{"compound": "amorphous InGaZnO4 generated with a cooling rate of 270 K/ps", "system": "Zn atom (bonded to 5 O; 3.59 Å from the defect) at interstitial H (charge -1; as H on metal; nearest metals In at 1.8 Å, In at 2.8 Å, Zn at 3.1 Å, Ga at 3.1 Å and Zn at 3.3 Å)", "method": "LAK on r2SCAN geometries", "remark": "such values missed their lab check; a learned potential made the glass; usually not the lowest form at this charge", "electric quadrupole interaction constant C_Q(⁶⁷Zn) [MHz]": 25.4}